Calculated properties

According to PET-OMat-S (machine-learned potential), a (010)-oriented CuNiPdLa2 surface [P21/m, No. 11] (14.5 Å thick film) has a surface energy γ of 0.94 J m-2.

At the r2SCAN+D3(BJ) level, a (100)-oriented D0a Cu3Ti surface (4.3 Å thick film) shows a surface energy γ of 2.23 J m-2.

At the r2SCAN level, a (101)-oriented Mn3B2 surface [P4/mbm, No. 127] (6.4 Å thick film) (remark: doubtful: it includes the strain energy of another functional's geometry) shows a surface energy γ of 3.08 J m-2.

According to HSE06, the (11-20) surface of HgAs2 [P-3m1] (9.2 Å film) (remark: doubtful: it includes the strain energy of another functional's geometry) has a surface energy γ of 0.01 J m-2.

At the GAM level, the (11-20) surface of RhZn2Ga [P63/mmc] (10.4 Å film) (remark: doubtful: it includes the strain energy of another functional's geometry) shows a surface energy γ of 0.99 J m-2.

At the PET-OMAD-S (machine-learned potential) level, a (10-10)-oriented AlCu2Ca surface [P63/mmc, No. 194] (10.9 Å thick film) shows a surface energy γ of 1.34 J m-2.

At the PET-OMat-S (machine-learned potential) level, a (101)-oriented CrTi2 surface [I4/mmm, No. 139] (8.7 Å thick film) shows a surface energy γ of 2.31 J m-2.

According to N12, the (110) surface of LiZrRhSn [F-43m] (4.5 Å film) (remark: doubtful: it includes the strain energy of another functional's geometry) has a surface energy γ of 1.85 J m-2.

According to TM, a (11-20)-oriented KGeO6I surface [P312, No. 149] (5.0 Å thick film) (remark: doubtful: it includes the strain energy of another functional's geometry) has a surface energy γ of 0.88 J m-2.

At the vdW-DF3-opt2 level, a (110)-oriented CrMo3 surface [P4/mmm, No. 123] (4.3 Å thick film) (remark: doubtful: it includes the strain energy of another functional's geometry) shows a surface energy γ of 3.00 J m-2.

At the SevenNet-0 (machine-learned potential) level, a (11-20)-oriented NiPdCo2 surface [P-6m2, No. 187] (6.4 Å thick film) shows a surface energy γ of 1.91 J m-2.

According to r2SCAN, a (001)-oriented surface of lead sesquioxide (Pb2O3) [Pnma, No. 62] (8.8 Å thick film) has a surface energy γ of 0.70 J m-2.

According to HSE06, a (10-10)-oriented AlYSi surface [P-62m, No. 189] (6.0 Å thick film) (remark: doubtful: it includes the strain energy of another functional's geometry) has a surface energy γ of 1.15 J m-2.

At the r2SCAN+rVV10 level, a (010)-oriented Sn4CuNiCa2 surface [Amm2, No. 38] (4.4 Å thick film) shows a surface energy γ of 0.86 J m-2.

At the LDA level, a (101)-oriented surface of silver tetrabromomercurate (Ag2HgBr4) [I-42m, No. 121] (16.1 Å thick film) (remark: doubtful: it includes the strain energy of another functional's geometry) shows a surface energy γ of 0.15 J m-2.

At the r2SCAN+SOC level, a (110)-oriented In3Te surface [P4/mmm, No. 123] (13.9 Å thick film) shows a surface energy γ of 0.29 J m-2.

According to HSE06, the (110) surface of CoPtNi3Al3 [P4mm] (6.0 Å film) (remark: doubtful: it includes the strain energy of another functional's geometry) has a surface energy γ of 2.00 J m-2.

At the r2SCAN level, a (10-10)-oriented Ni8Co3Fe surface [P-31m, No. 162] (7.4 Å thick film) (remark: doubtful: it includes the strain energy of another functional's geometry) shows a surface energy γ of 2.58 J m-2.

According to PBEsol, a (010)-oriented TaZrC2 surface [C2/m, No. 12] (4.8 Å thick film) has a surface energy γ of 3.68 J m-2.

According to vdW-DF-cx, a (101)-oriented WTi2Si2 surface [P4/mbm, No. 127] (10.6 Å thick film) (remark: doubtful: it includes the strain energy of another functional's geometry) has a surface energy γ of 2.92 J m-2.

At the HSE06 level, a (0001)-oriented Sn7In2 surface [P-31m, No. 162] (8.6 Å thick film) (remark: doubtful: it includes the strain energy of another functional's geometry) shows a surface energy γ of 0.33 J m-2.

At the HISS+SOC level, a (100)-oriented InAg3Ca surface [I4mm, No. 107] (8.2 Å thick film) (remark: doubtful: it includes the strain energy of another functional's geometry) shows a surface energy γ of 0.74 J m-2.

According to BEEF-vdW, a (100)-oriented Zn2BeMgO4 surface [I-42m, No. 121] (11.0 Å thick film) (remark: doubtful: it includes the strain energy of another functional's geometry) has a surface energy γ of 2.62 J m-2.

At the r2SCAN level, the (010) surface of NbCoAl [Pnma] (5.8 Å film) shows a surface energy γ of 2.32 J m-2.